Simulation summary

When an O atom (bonded to 2 In and 2 Zn; 3.80 Å from the defect) at an O vacancy holding one H (charge +1; as H on metal; the missing O was bonded to 3 In and 1 Zn; nearest metals In at 2.0 Å, Zn at 2.5 Å, In at 2.6 Å, In at 2.8 Å and In at 3.0 Å) in amorphous In-Zn oxide (In:Zn = 5:1) is calculated with LAK on r²SCAN geometries (remark: such values missed their lab check; a learned potential made the glass), the ¹⁷O QCC (C_Q) is -2.88 MHz.

When a C atom (bonded to 3 C and Sc; one of 3 alike) of gaseous tris(methylcyclopentadienyl)scandium (Sc(MeCp)3) (isolated gas-phase molecule) is calculated with HSE06 ΔSCF on r²SCAN+rVV10 geometries (remark: its lab check passed, but lacked some of these elements), the C 1s BE (vs. E_vac, one-point calibration to experiment) is 289.76 eV and the E_B(C 1s) − E_B(C 1s of C bonded to 4 H in gas-phase CH4) is -1.08 eV.